When a short-circuited W(110)/HfO2(001)/W(110) capacitor with a polar Pca2_1 film (8 cation planes thick, bcc W strained to fit the film, abrupt single-domain model, polarization counted from cubic fluorite, with 1/2 O added and 1/2 H added for each outermost cation at its top interface) is calculated with PBEsol with a finer k-mesh on r²SCAN+rVV10 geometries (remark: not checked against measurements), the [E(P↑) − E(P↓)]/A is 0.04 J m⁻².